First-principles data

crystal  theory  result
bcc lithium(110)/rhombohedral boron(101̄1) junction  r2SCAN+rVV10  shortest nearest-neighbor distance across the interface 2.09 angstrom
tetragonal lanthanum oxychloride (001)/rhombohedral germanium telluride (112̄0) junction  r2SCAN+rVV10  work of separation W_sep 0.209 J/m²; shortest nearest-neighbor distance across the interface 3.31 angstrom; interfacial dipole shift -0.0210 eV